| Compound | System | Theory | Remark | (0/-1) charge transition level above the VBM of amorphous Si3N4 [eV] |
|---|---|---|---|---|
| DB_N (Si–N–Si site) in the vicinity of the SiO2-on-Si3N4 interface | d_int = 0.4 Å (in a-Si3N4, from interface #1) | HISS | one site in one model; the same calculation in HSE06 missed its lab check | 1.33 |